First-principles data

orthorhombic Rb20Ge5O4 in I222, No. 23; r2SCAN; V/N 60.8 Å^3/atom
monoclinic Zr3Nb3O3N7 in Cm, No. 8; SCAN; V/N 13.5 Å^3/atom